| Formula | Symmetry | Case | Functional | Electron affinity χ [eV] |
|---|---|---|---|---|
| CdPdO2 | Pmna, orthorhombic | (1 1 0) facet, 3.5 Å slab | r2SCAN meta-GGA | 4.8 |
| ZnSe | - | (110) film, about 8 Å thick | DFT (PBEsol) | 3.8 |